A (11-20) slab of CsLiSnCl₆ (P312) (t_film = 13.0 Å) was studied in sX-LDA, where its computed smallest valence-to-conduction band gap at the same k-point equals 2.552 eV.
A (100) slab of AgInBi (Immm) (t_film = 4.2 Å) was studied in HSE03 (remark: doubtful: it includes the strain energy of another functional's geometry), where its surface energy γ equals 0.47 J/m^2.
Within DFT-r2SCAN, a Mg substitutional on Ag (next to 6 Ag and 6 Co) in Co₅Ag₃ (P1) (site fraction 1/12) (remark: doubtful: it includes the strain energy of another functional's geometry) is found to have a substitution energy E_sub of -1.04 eV.
Within DFT-HSE06, a (110)-oriented slab of Mg₃Zn₂In (roughly 9 angstroms thick, using the ordered phase's crystallographic axes, outermost magnesium atoms replaced by calcium) is found to have a vacuum work function of 3.12 eV.
Within EAM (force field), WPt2Ni (I4/mmm) is found to have an atomic volume of 14.5 Å³/atom.
A (100) slab of Mg₆AuGa (I4/mmm) (t_film = 4.9 Å) was studied in r²SCAN+D3(BJ) (remark: doubtful), where its electronic density of states near the Fermi level (within about 0.2 eV) equals 0.338 states/eV per atom.
A (010) slab of SrSnS₂ (Cm) (t_film = 11.7 Å) was studied in DFT-PBEsol, where its ionization potential equals 3.69 eV.
Within BEEF-vdW, a (001) slab of Au₃CuIn (P2₁/c) (t_film = 16.6 Å) (remark: doubtful) is found to have an electronic density of states near the Fermi level (within about 0.2 eV) of 0.287 states/eV per atom.
A N substitutional on S (4-fold site) in Pd₃S₈ (R-3) (site fraction 1/24) was studied in DFT (LDA), where its electronic density of states near the Fermi level (within about 0.4 eV) equals 0.431 states/eV per atom.
Within DFT-r2SCAN, ordered Mg₀.₅Hg₀.₅S (R-3m) is found to have a computed smallest valence-to-conduction band gap at the same k-point of 2.326 eV.
A 2D sheet of InGeTe₃ (P-31m) (2-layer stack) was studied in HSE06+D3(BJ) (remark: doubtful), where its reciprocal of the direction-averaged inverse hole effective mass equals 0.256 mₑ.
A neutral Se monovacancy (3-fold site) in orthorhombic Ga₂Se₃ (Imm2) (45-atom simulation cell, Se-rich chemical potentials) was studied in DFT-r2SCAN, where its E_f equals 3.16 eV.
Within DFT-r2SCAN, a (010) slab of ordered Hg₀.₄Zn₀.₆Se₀.₈Te₀.₂ (Imm2) (t_film = 8.4 Å) is found to have an ionization potential of 5.04 eV.
Within LDA (VWN), a (110) slab of ZrInSn₂ (P4/mmm) (t_film = 10.9 Å) (remark: doubtful: it includes the strain energy of another functional's geometry) is found to have a surface energy γ of 0.83 J/m^2.
A (110) slab of ordered Rb₀.₅K₀.₅Cl (Fm-3m) (t_film = 8.1 Å) was studied in OFR2, where its ionization potential equals 5.38 eV.
Within DFT-HSE06, a Cd substitutional on Ca in ordered Sr₀.₅Ca₀.₅Si₂ (P-3m1) (site fraction 1/4) is found to have an electronic density of states near the Fermi level (within about 0.4 eV) of 0.155 states/eV per atom.
Within DFT-HSE06, a (110) slab of MoIr₂Al (P4/mmm) (t_film = 8.0 Å) is found to have a vacuum work function of 4.79 eV.
Within DFT-r2SCAN, a neutral C monovacancy (next to 1 Al, 3 Nb and 2 Ti) in TiAlNb₂C₄ (P-1) (calculated in a cell of 32 atoms) is found to have an electronic density of states near the Fermi level (within about 0.4 eV) of 0.249 states/eV per atom.
Within DFT-PBEsol, a Sn substitutional on Ge (site 2 of 5) in Ge₅Si (P2₁) (site fraction 1/20) is found to have a computed energy separation between the highest filled and lowest empty states of 0.000 eV.
Within DFT-r2SCAN, a (10-11) slab of Rh₃Sn₄ (R-3m) (t_film = 7.0 Å) is found to have a surface energy γ of 0.91 J/m^2.
A Cl substitutional on N in LaNiN (P4₂/mmc) (site fraction 1/8) was studied in DFT-PBEsol, where its electronic density of states near the Fermi level (within about 0.4 eV) equals 0.574 states/eV per atom.
Ba₄SbTe₂Br (I4/mmm) was studied in MACE-MPA-0 (machine-learned potential), where its Hill shear modulus equals 15.57 GPa, its Young's modulus E in the Hill approximation equals 38.78 GPa, its elastic constant C11 equals 65.12 GPa, its elastic constant C12 equals 7.57 GPa, its elastic constant C13 equals 7.01 GPa and its elastic constant C33 equals 55.31 GPa.
Within DFT-r2SCAN, a (100) slab of Ti₂TaNi₂Al₅ (P4/mbm) (t_film = 12.9 Å) is found to have an average nearest-neighbor distance of 2.472 angstrom, a film thickness measured between the outermost atomic centers of 12.20 angstrom and a shortest interatomic contact of 2.281 angstrom.
Within DFT-r2SCAN, the neutral N self-interstitial in Zr₃N₂S (P6₃/mmc) (calculated in a cell of 48 atoms) is found to have a max. displacement of host atoms of 0.527 angstrom.
Within HSEsol, a neutral O monovacancy in beta-MnO₂ (P4₂/mnm) (calculated in a cell of 24 atoms) is found to have a net spin magnetization integrated over the cell of 0.000 Bohr magnetons and a maximum site-projected spin moment of 3.079 Bohr magnetons.
A Pt substitutional on Cu (next to 10 Cu and 2 Rh) in RhCu₈ (I4/mmm) (site fraction 1/24) was studied in TM (remark: doubtful: it includes the strain energy of another functional's geometry), where its substitution energy E_sub equals -0.26 eV.
Within DFT-PBEsol, the (010) surface of Sc3Cu (Pnma) (4.3 Å film) is found to have a vacuum work function of 3.07 eV.
A (11-20) slab of GaB₂P₂Sb (P3m1) (t_film = 5.4 Å) was studied in DFT (LDA), where its vacuum work function equals 5.21 eV.
The (010) surface of Ti4TaRu (C2/m) (8.9 Å film) was studied in DFT-r2SCAN, where its surface energy γ equals 2.18 J/m^2.
Within DFT-r2SCAN, SrFeO₆I (P312) (remark: not the ground state; doubtful: two programs disagree under PBEsol) is found to have a net magnetic moment μ of 0.56 μB/atom.
Within DFT-PBEsol, a neutral Pt vacancy (6-fold site) in La3Rh2Pt7 (C2/m) (36-atom cell, from the pure elements) is found to have an E_f of 2.21 eV.
Within DFT-PBEsol, a (10-10) slab of CsC₈ (P6/mmm) (t_film = 8.6 Å) is found to have an electronic density of states near the Fermi level (within about 0.2 eV) of 0.599 states/eV per atom.